Computed values

Ge4TeSe3 (space group Pmn21, no. 31) by r2SCAN+SOC (remark: The undoped crystal's own electrons and holes change the coefficient by 10 μV/K or more up to 10¹⁸ per cm³ at 600 K and up to 10¹⁹ at 900 K, and the second set's often at heavier doping and lower temperature too. Those values hang on the gap, and on giving electrons and holes the same relaxation time. r2SCAN usually makes a gap too narrow. HSE06 gives these bands a gap of 0.81 eV) → thermopower S (undoped, T = 300 K) 523 uV/K, thermopower S (undoped, T = 600 K) 221 uV/K, thermopower S (undoped, T = 900 K) 118 uV/K